{"compound": "CrVO3", "space_group": "R-3", "method": "r²SCAN+U", "net moment [μB per atom]": 0.0}
{"compound": "Hf4CN3", "space_group": "R-3m", "method": "PBEsol", "shear modulus [GPa]": 179, "Young's modulus [GPa]": 441}
{"compound": "Ti5VC6", "space_group": "C2/m", "method": "r2SCAN", "shear modulus [GPa]": 203, "Young's modulus [GPa]": 488}
{"compound": "Zr2NiAs2", "space_group": "P63/mmc", "method": "r2SCAN", "density [g/cm³]": 7.41, "energy above competing phases [meV/atom]": -32, "cohesive energy [eV/atom]": 5.50, "states at Fermi level [per eV per atom]": 0.16}
{"compound": "YCuTe2", "space_group": "P3m1", "method": "r2SCAN", "volume [Å³ per atom]": 28}
{"compound": "CrB-type niobium monoboride", "method": "r2SCAN", "bulk modulus [GPa]": 273}
{"compound": "NiRh5Zn6", "space_group": "Immm", "method": "r2SCAN", "density [g/cm³]": 10.24, "energy above competing phases [meV/atom]": 0, "cohesive energy [eV/atom]": 3.80, "states at Fermi level [per eV per atom]": 0.44}
{"compound": "MgAu2SnS4", "space_group": "P2", "method": "HSE06", "computed least direct gap [eV]": 2.43, "computed band gap with spin-orbit coupling [eV]": 2.14}
{"compound": "BaThN2", "space_group": "R-3m", "method": "r2SCAN", "energy of formation [eV per atom]": -1.4}
{"compound": "G-phase Sc6Co16Si7", "method": "r2SCAN", "density [g/cm³]": 6.39, "energy above competing phases [meV/atom]": -11, "cohesive energy [eV/atom]": 5.09, "states at Fermi level [per eV per atom]": 0.67}
{"compound": "Mg2ZnAs2", "space_group": "P3m1", "method": "a fit to the RPA's screening (on r²SCAN's bands)", "inverse range of the screening [Å⁻¹]": 1.20}
{"compound": "Ca2SnCl6", "space_group": "P-31m", "method": "AFQMC on cohesion (against r²SCAN+rVV10)", "correction by AFQMC to the cohesive energy [eV per atom]": -0.09}